The interstitial-interstitial B–H complex in hexagonal ruthenium (Ru) [P6₃/mmc, #194] (supercell of 96 sites, d(B–H) = 5.15 Å, no host neighbors in common, CN(B–Ru) = 6, CN(H–Ru) = 6) was studied in RPBE on rescaled r2SCAN geometries (remark: not checked against measurements), where its binding energy E_b (positive values indicate an attractive interaction) equals -0.002 eV.